Computed values

tetragonal WS3 (P4/mbm, No. 127); DFT-PBEsol; energy per atom referenced to the P6/mmm structure -79.42 meV atom⁻¹